{"formula": "amorphous-phase Ga2O3", "case": "Ga atom (bonded to 5 O; 3.25 Å from the defect) at interstitial H (charge -1; as H on metal; nearest metals Ga at 1.6 Å, Ga at 2.5 Å, Ga at 3.0 Å, Ga at 3.2 Å and Ga at 3.3 Å)", "xc": "HSE06 on r²SCAN geometries", "remark": "such values missed their lab check; a learned potential made the glass; usually not the lowest form at this charge; includes a lasting rearrangement of the glass", "NQCC C_Q for Ga-71 [MHz]": 15.0}
{"formula": "amorphous Ga-Zn-O with Ga:Zn = 5:1", "case": "Ga atom (bonded to 4 O; 3.95 Å from the defect) at interstitial H (charge -1; as a hydroxyl; nearest metals Ga at 2.3 Å, Ga at 2.4 Å, Ga at 2.6 Å, Ga at 2.7 Å and Zn at 3.1 Å)", "xc": "HSE06 on r²SCAN geometries", "remark": "such values missed their lab check; a learned potential made the glass; metals trap two of the electrons", "NQCC C_Q for Ga-71 [MHz]": 13.4}
{"formula": "amorphous In-Ga-O with In:Ga = 1:2", "case": "Ga atom (bonded to 5 O at 1.88 to 1.94 Å), quenched sample no. 4, free of defects", "xc": "r²SCAN with semicore states", "remark": "such values missed their lab check; a learned potential made the glass", "NQCC C_Q for Ga-71 [MHz]": 9.4}
{"formula": "amorphous In-Ga-O with In:Ga = 1:5", "case": "Ga atom (bonded to 4 O at 1.85 to 1.89 Å), quenched sample no. 4, free of defects", "xc": "LAK on r²SCAN geometries", "remark": "such values missed their lab check; a learned potential made the glass; the sign means little, as η is near 1", "NQCC C_Q for Ga-71 [MHz]": -12.2}
{"formula": "amorphous Ga-Zn-O with Ga:Zn = 2:1", "case": "Ga atom (with a share of the trapped electrons; neighbours O at 1.88, 1.88 and 1.89 Å; nearest metal Ga at 2.39 Å; 1.35 Å from the defect) at an O vacancy (charge 0; the missing O was bonded to 3 Ga; nearest metals Ga at 1.4 Å, Ga at 1.9 Å, Ga at 2.7 Å, Zn at 3.2 Å and Ga at 3.5 Å)", "xc": "r²SCAN", "remark": "such values missed their lab check; a learned potential made the glass", "NQCC C_Q for Ga-71 [MHz]": -19.3, "asymmetry parameter η of the electric field gradient tensor": 0.42}
{"formula": "amorphous InGaZnO_x (In/Ga/Zn molar ratio 1/4/1)", "case": "Ga atom (bonded to 4 O; 2.54 Å from the defect) at interstitial H (charge -1; as a hydroxyl; nearest metals Ga at 2.5 Å, Zn at 2.5 Å, Ga at 2.5 Å, Ga at 2.5 Å and Ga at 2.7 Å)", "xc": "LAK on r²SCAN geometries", "remark": "such values missed their lab check; a learned potential made the glass; metals trap two of the electrons, and in HSE06 such forms are almost never as stable as charge +1; includes a lasting rearrangement of the glass", "NQCC C_Q for Ga-71 [MHz]": 14.0}